Simulation summary

compound	case	method	remark	B$_H$ [GPa]	Hill average of the shear modulus, μ$_H$ [GPa]
La/F co-substituted polar orthorhombic Hf$_{0.5}$Zr$_{0.5}$O$_2$, La at 12.5% of the cation sublattice and F at 6.25% of the anion sublattice	no applied stress, one SQS realization with cell contents Hf$_{14}$Zr$_{14}$La$_4$O$_{60}$F$_4$	r²SCAN	not checked against measurements	187	90
tetragonal (P42/nmc) Hf0.25Zr0.75O2 with Si on 3.12% of the cation sites	stress-free, one quasi-random Zr24Hf7SiO64 cell	r2SCAN+rVV10	not checked against measurements	188	55
Pca2₁ HfO$_2$ with Y on 6.25% and W on 3.12% of the cation sites	no applied stress, one SQS realization with cell contents Hf$_{29}$Y$_2$WO$_{64}$	HSE06	not checked against measurements	205	112